When the Al1 Au1 (0001) surface in P63/mcm (4.8 Å film) is calculated with HSEsol, the calculated bandgap is 0.00 eV. When bulk Al1 Au1 (phase not stated) is measured, the band gap is 0 eV (metallic, no gap). When a Nb_{Ir} center (site 2 of 2) in Ir1 Se2 in Pnma (1 in 16) is calculated with PBEsol, the average DOS within approximately ±0.4 eV of the Fermi level is 0.278 states/eV per atom.